When Sc4CuZn2Ga in R-3m is calculated with r2SCAN meta-GGA, the electrons per atom (filled shells, Sc 3d) is 2.0, the band centre from the Fermi level (filled shells, Sc 3d) is -1.73 eV, the electrons per atom (filled shells, Cu 3d) is 9.7, the band centre from the Fermi level (filled shells, Cu 3d) is -3.23 eV, the electrons per atom (filled shells, Zn 3d) is 9.9 and the band centre from the Fermi level (filled shells, Zn 3d) is -7.36 eV.
When C10H11FeN4O3S in P-1 is calculated with r2SCAN+rVV10, the electron density of states mass is 14 m_e, the effective density of conduction states at 300 K is 1.4e+21 per cm³, the distance to the next conduction band of its spin is 0.27 eV, the hole mass is 19 m_e, the hole density of states mass is 11 m_e and the effective density of valence states at 300 K is 9.1e+20 per cm³.
When (NO)(SO3Cl) in P21/c, no. 14 is calculated with r2SCAN+rVV10, the mean Bader basin volume (N) is 10.3 Å³, the mean Bader basin volume (S) is 4.9 Å³, the mean Bader basin volume (Cl) is 28.9 Å³ and the mean Bader basin volume (O) is 15.5 Å³.
When CdTc2O8 (cadmium technetium oxide) in P-3m1, no. 164 is calculated with r2SCAN+rVV10, the mean electron effective mass is 5.30 m_e.
When Y(SH)2Cl in P21/m, no. 11 is calculated with r2SCAN+rVV10, the mean Bader basin volume (Y) is 14.3 Å³, the mean Bader basin volume (H) is 6.5 Å³, the mean Bader basin volume (S) is 24.8 Å³ and the mean Bader basin volume (Cl) is 31.8 Å³.
When Ag2Cu2O3 (silver copper oxide) in I41/amd, no. 141 is calculated with r2SCAN shifted to the HSE06 gap, the refractive index at long wavelengths is 2.56, the electronic permittivity is 6.56, the refractive index at 589 nm is 2.88, the birefringence at long wavelengths is 0.067, the birefringence at 589 nm is 0.050 and the onset of direct absorption at 1 per μm is 2.45 eV.
We ran r2SCAN meta-GGA on YCo3P2 in Pmmn and found that its net magnetic moment is 0.19 μB/atom.
We ran r2SCAN meta-GGA on intermetallic Y4AuGa12 in Im-3m, no. 229 and found that its volume is 18.9 Å³/atom.
We ran HSE06 hybrid DFT on Ho2GeI2 in R-3m, no. 166 (remark: 4f levels left out) and found that its calculated least direct gap is 0.95 eV.
When MgWO3(TeO3) in R3, no. 146 is calculated with r2SCAN+rVV10, the bulk over shear modulus is 1.43, the longitudinal sound speed is 3.98 km/s, the transverse sound speed is 2.39 km/s, the mean sound speed is 2.64 km/s, the Debye temperature is 328 K and the minimum lattice thermal conductivity is 0.85 W/(m K).
We ran r2SCAN meta-GGA on Sr2Pd2Ag3 in C2/m and found that its states at the Fermi level is 0.35 per eV per atom.
We ran r2SCAN meta-GGA on intermetallic Hf5TaCo6 in Immm, no. 71 and found that its volume is 15.6 Å³/atom.
We ran r2SCAN shifted to the HSE06 gap on intermetallic Ti2Ni2GaBi in I-42d, no. 122 and found that its calculated onset above band gap is 0.45 eV, its onset of direct absorption at 10 per μm is 1.38 eV, its direct absorption at 589 nm is 62 per μm and its efficiency of an ideal solar cell 0.5 μm thick by direct absorption is 13.5 %.
When FrFe2Te3 (francium iron telluride) in Cmcm, no. 63 is calculated with HSE06 hybrid DFT, the calculated band gap is 1.48 eV.
We ran r2SCAN meta-GGA on intermetallic TiPdCuAu in I-4m2, no. 119 and found that its states at the Fermi level per eV per atom of its element (Ti 3d) is 1.03, its states at the Fermi level per eV per atom of its element (Pd 4d) is 0.18, its states at the Fermi level per eV per atom of its element (Cu 3d) is 0.12 and its states at the Fermi level per eV per atom of its element (Au 5d) is 0.085.
We ran r2SCAN+U+rVV10 on LiTl2MoCl6 (lithium thallium molybdenum chloride) in R-3m, no. 166 and found that its mean electron effective mass is 2.10 m_e.
We ran r2SCAN meta-GGA on Ca2PuTiN4 in P2/m and found that its mean Bader charge (Ca) is 1.43 e, its mean Bader charge (Pu) is 1.96 e, its mean Bader charge (Ti) is 2.02 e and its mean Bader charge (N) is -1.71 e.
We ran r2SCAN meta-GGA on Ta6Fe7 in R-3m and found that its bulk modulus is 192 GPa.
We ran r2SCAN meta-GGA on intermetallic Y3CuGa2Al3 in P-62m, no. 189 and found that its permittivity at 633 nm (ε1) is 2.3 and its permittivity at 633 nm (ε2) is 22.
We ran r2SCAN meta-GGA on Eu3BeO5 in Pnma and found that its unscreened plasma energy of free electrons is 0.39 eV, its least unscreened plasma energy over polarisations is 0.24 eV, its lowest plasmon is 13.54 eV, its sunlight absorbed by an opaque piece is 88 %, its daylight through a 10 nm film is 92 % and its width of hyperbolic range is 0.00 eV.
When Fe2NbTe3 (iron niobium telluride) in P21/m, no. 11 is calculated with r2SCAN+rVV10, the site moments (Nb) is -0.54 μB.
When ScFe4Si2 (scandium iron silicide) in Pnnm, no. 58 is calculated with r2SCAN meta-GGA, the shear modulus is 81.3 GPa, the Young's modulus is 204 GPa, the Poisson ratio is 0.26, the density is 5.84 g/cm³, the hydrostatic bulk modulus is 139 GPa and the universal anisotropy index is 0.91.
When SrCuMnTe3 (strontium copper manganese telluride) in P21/m, no. 11 is calculated with r2SCAN+rVV10, the field gradient Vzz (Sr) is 1.21 ×10²¹ V/m², the field gradient's asymmetry (Sr) is 0.50, the quadrupole coupling size (Sr) is 8.96 MHz, the highest NQR line (Sr) is 1.46 MHz, the field gradient Vzz (Cu) is 0.98 ×10²¹ V/m² and the field gradient's asymmetry (Cu) is 0.68.
When intermetallic Sc4FePt3 in P4/mmm, no. 123 is calculated with r2SCAN meta-GGA, the magnetisation is 0.11 T and the spin polarisation at Fermi level is -24 %.